NiTi2O5 (Cmcm) | a learned potential, on slabs that it relaxed and DFT didn't | mean surface energy of the equilibrium shape, from slabs that a learned potential relaxed and DFT didn't 1.002 J/m² | share of the equilibrium shape on its main form of face, from slabs that a learned potential relaxed and DFT didn't 43 % | flatness of the equilibrium shape, from slabs that a learned potential relaxed and DFT didn't 1.06 | elongation of the equilibrium shape, from slabs that a learned potential relaxed and DFT didn't 1.03 | sphericity of the equilibrium shape, from slabs that a learned potential relaxed and DFT didn't 0.88
CaSnSiO5 (C2/c) | a learned potential, on slabs that it relaxed and DFT didn't | mean surface energy of the equilibrium shape, from slabs that a learned potential relaxed and DFT didn't 1.39 J/m² | share of the equilibrium shape on its main form of face, from slabs that a learned potential relaxed and DFT didn't 32 % | flatness of the equilibrium shape, from slabs that a learned potential relaxed and DFT didn't 1.69 | elongation of the equilibrium shape, from slabs that a learned potential relaxed and DFT didn't 1.02 | sphericity of the equilibrium shape, from slabs that a learned potential relaxed and DFT didn't 0.889
spinel AgInCr4S8 | a learned potential, on slabs that it relaxed and DFT didn't | mean surface energy of the equilibrium shape, from slabs that a learned potential relaxed and DFT didn't 0.84 J/m² | share of the equilibrium shape on its main form of face, from slabs that a learned potential relaxed and DFT didn't 50 % | flatness of the equilibrium shape, from slabs that a learned potential relaxed and DFT didn't 1 | elongation of the equilibrium shape, from slabs that a learned potential relaxed and DFT didn't 1 | sphericity of the equilibrium shape, from slabs that a learned potential relaxed and DFT didn't 0.93
Sc3ZrO6 (No. 11) | a learned potential, on slabs that it relaxed and DFT didn't | mean surface energy of the equilibrium shape, from slabs that a learned potential relaxed and DFT didn't 1.62 J/m² | share of the equilibrium shape on its main form of face, from slabs that a learned potential relaxed and DFT didn't 27 % | flatness of the equilibrium shape, from slabs that a learned potential relaxed and DFT didn't 1.06 | elongation of the equilibrium shape, from slabs that a learned potential relaxed and DFT didn't 1.12 | sphericity of the equilibrium shape, from slabs that a learned potential relaxed and DFT didn't 0.92
NiSeO4 (Cmcm) | a learned potential, on slabs that it relaxed and DFT didn't | mean surface energy of the equilibrium shape, from slabs that a learned potential relaxed and DFT didn't 0.77 J/m² | share of the equilibrium shape on its main form of face, from slabs that a learned potential relaxed and DFT didn't 41 % | flatness of the equilibrium shape, from slabs that a learned potential relaxed and DFT didn't 1.35 | elongation of the equilibrium shape, from slabs that a learned potential relaxed and DFT didn't 1.03 | sphericity of the equilibrium shape, from slabs that a learned potential relaxed and DFT didn't 0.91
CuCdAlTe3 (No. 8) | a learned potential, on slabs that it relaxed and DFT didn't | mean surface energy of the equilibrium shape, from slabs that a learned potential relaxed and DFT didn't 0.49 J/m² | share of the equilibrium shape on its main form of face, from slabs that a learned potential relaxed and DFT didn't 35 % | flatness of the equilibrium shape, from slabs that a learned potential relaxed and DFT didn't 1.09 | elongation of the equilibrium shape, from slabs that a learned potential relaxed and DFT didn't 1.11 | sphericity of the equilibrium shape, from slabs that a learned potential relaxed and DFT didn't 0.92
Al2Se3 (No. 9) | a learned potential, on slabs that it relaxed and DFT didn't | mean surface energy of the equilibrium shape, from slabs that a learned potential relaxed and DFT didn't 0.62 J/m² | share of the equilibrium shape on its main form of face, from slabs that a learned potential relaxed and DFT didn't 18 % | flatness of the equilibrium shape, from slabs that a learned potential relaxed and DFT didn't 1.03 | elongation of the equilibrium shape, from slabs that a learned potential relaxed and DFT didn't 1.08 | sphericity of the equilibrium shape, from slabs that a learned potential relaxed and DFT didn't 0.94
monazite SmPO4 | a learned potential, on slabs that it relaxed and DFT didn't | mean surface energy of the equilibrium shape, from slabs that a learned potential relaxed and DFT didn't 0.89 J/m² | share of the equilibrium shape on its main form of face, from slabs that a learned potential relaxed and DFT didn't 46 % | flatness of the equilibrium shape, from slabs that a learned potential relaxed and DFT didn't 1 | elongation of the equilibrium shape, from slabs that a learned potential relaxed and DFT didn't 1.61 | sphericity of the equilibrium shape, from slabs that a learned potential relaxed and DFT didn't 0.871